formula & case & theory & remark & result \\
\hline
clean monoclinic HfO$_2$($\bar{1}$11) surface & O atom (bonded to H and C, and to Hf of the surface; donating an H bond to O) of intact adsorbed CF3COOH, surface coverage 0.76 nm⁻² & PBEsol ΔSCF on r2SCAN+rVV10 geometries & its lab check passed, but had no case like this; at best metastable, as a reacted form is lower; a bond of the surface opens & O 1s core-level binding energy (CLBE, from the surface's pre-adsorption vacuum level, aligned to one measured peak) 538.09 eV; ΔE$_B$(O 1s) relative to the substrate line 2.44 eV \\
hydroxylated hexagonal La2O3(0001), with 10.0 OH per nm² & O atom (in C7H12HfNO; bonded to H and Hf, and to La of the surface; accepting an H bond from O) of the adsorbed product of the step O-Hf(C5H5)(NMe2)2* + H2O → O-Hf(C5H5)(NMe2)(OH)* + HNMe2 (earlier: HfCp(NMe2)3 binds at O-H and loses NMe2 as HNMe2), coverage 0.83 per nm² & r2SCAN ΔSCF on r2SCAN+rVV10 geometries & its lab check passed, but had no case like this; one of several forms of this termination; the surface is metastable, as it has a lower form; the product may have lower forms; a little less sure, as it converged slowly & O 1s core-level binding energy (CLBE, from the surface's pre-adsorption vacuum level, aligned to one measured peak) 535.05 eV \\
bare TiO$_2$ anatase (101) surface & surface O atom (bonded to 2 Ti, and to Si of the adsorbate; level with the adsorbate-free surface's top heavy atom; one of 2 alike) beside the adsorbed product of the step SiH3* → SiH2* + H* (earlier: SiH3(NiPr2) dissociates at its bond to NiPr2), surface coverage 0.86 nm⁻² & PBEsol ΔSCF on r2SCAN+rVV10 geometries & its lab check passed, but had no case like this; the product may have lower forms & O 1s core-level binding energy (CLBE, from the surface's pre-adsorption vacuum level, aligned to one measured peak) 536.51 eV; ΔE$_B$(O 1s) relative to the substrate line 0.84 eV \\
α-quartz SiO$_2$(10$\bar{1}$0) bearing 7.6 vicinal Si-OH per nm² & surface O atom (bonded to Si, and to O of the adsorbate; 2.2 Å below the adsorbate-free surface's top heavy atom) beside adsorbed atomic O, surface coverage 0.76 nm⁻² & HSE06 ΔSCF on r2SCAN+rVV10 geometries & its lab check passed, but had no case like this; at best metastable, as a reacted form is lower; a bond of the surface opens; less sure, as electrons probably drifted into a level that the hole pulls down & O 1s core-level binding energy (CLBE, from the surface's pre-adsorption vacuum level, aligned to one measured peak) 539.33 eV; ΔE$_B$(O 1s) relative to the substrate line 1.24 eV \\
amorphous Al2O3 with 7.2 OH per nm² & O atom (in a molecule with no bond to the surface; bonded to C; one of 3 alike) of intact adsorbed tricarbonyl(1,3-cyclohexadiene)ruthenium, coverage 0.90 per nm² & r2SCAN ΔSCF on r2SCAN+rVV10 geometries & its lab check passed, but had no case like this; one small patch, and a learned potential made the glass; the surface is metastable, as it has a lower form & O 1s core-level binding energy (CLBE, from the surface's pre-adsorption vacuum level, aligned to one measured peak) 538.93 eV; ΔE$_B$(O 1s) relative to the substrate line 2.90 eV; O 1s core-level shift excluding final-state screening, relative to the same line of the substrate 3.15 eV; core-hole screening contribution to the O 1s BE shift relative to the substrate signal -0.25 eV \\
hydroxylated monoclinic ZrO$_2$(001) surface (7.5 bridging OH/nm²) & surface O atom (bonded to H and 2 Zr; accepting an H bond from O, donating an H bond to O; 0.2 Å below the adsorbate-free surface's top heavy atom) beside reacted acetylacetone (enol) (split into C5H7O2 (on Zr) and H (on O)), surface coverage 0.93 nm⁻² & PBEsol ΔSCF on r2SCAN+rVV10 geometries & its lab check passed, but had no case like this; other products may be lower & O 1s core-level binding energy (CLBE, from the surface's pre-adsorption vacuum level, aligned to one measured peak) 536.07 eV; ΔE$_B$(O 1s) relative to the substrate line 0.94 eV \\
ZnO(0001) (wurtzite, hydroxylated, 5.6 bridging OH/nm²) & surface O atom (bonded to H and Zn, and to B of the adsorbate; donating an H bond to O; 0.6 Å above the adsorbate-free surface's top heavy atom) beside intact adsorbed BF3, surface coverage 0.92 nm⁻² & r2SCAN ΔSCF on r2SCAN+rVV10 geometries & its lab check passed, but had no case like this; the slab has an unscreened polarization field; the slab's own field lowers the top's lines by roughly 0.2 eV against the substrate's; a bond of the surface opens & O 1s core-level binding energy (CLBE, from the surface's pre-adsorption vacuum level, aligned to one measured peak) 535.00 eV; ΔE$_B$(O 1s) relative to the substrate line 1.72 eV; O 1s core-level shift excluding final-state screening, relative to the same line of the substrate 0.08 eV \\